Task: estimate the HSE06 result for monoclinic PmLaO₃ [Cm] (remark: 4f levels left out).
Answer: calculated minimum direct band gap 5.18 eV

Task: estimate the HSE06 result for PtIBr [P21/c].
Answer: calculated minimum direct band gap 2.32 eV and calculated E_g (with SOC) 2.19 eV

Q: What does HSE06 give for cubic lanthanum trihydride?
A: The calculated minimum direct band gap is 0.43 eV.
As measured, it has an optical gap of 1.87 eV.

Task: estimate the HSE06 result for triclinic Hf₅Sc₂O₁₃ [P1].
Answer: calculated minimum direct band gap 5.63 eV

Task: estimate the r2SCAN+D4 result for rhombohedral NH₄SiBr₃ [R3c].
Answer: calculated minimum direct band gap 1.58 eV

Q: What does r2SCAN give for monoclinic Cr₃K₂S₄ [Cm]?
A: The calculated minimum direct band gap is 0.72 eV.

Task: estimate the r2SCAN+U result for monoclinic MoCr₃O₈ [P2].
Answer: calculated minimum direct band gap 0.08 eV

Q: What does HSE06 give for tetragonal Ta₃Sr₂KO₁₀ [P4/mmm]?
A: The calculated minimum direct band gap is 3.99 eV, the crystal density is 6.49 g/cm^3 and the energy relative to competing phases is 24 meV/atom.

Q: What does r2SCAN0 give for rhombohedral AlLaF₆ [R3̄m]?
A: The calculated minimum direct band gap is 10.32 eV, the crystal density is 5.12 g/cm^3 and the energy relative to competing phases is 39 meV/atom.

Q: What does r2SCAN+U give for monoclinic MnFeO₄H [Pm]?
A: The calculated minimum direct band gap is 1.68 eV.

Q: What does HSE06 give for monoclinic CdHgAsI₂ [P2₁/c]?
A: The calculated minimum direct band gap is 1.81 eV.

Q: What does HSE06 give for rhombohedral Y₂CaK₂Se₅ [R3m]?
A: The calculated minimum direct band gap is 2.30 eV.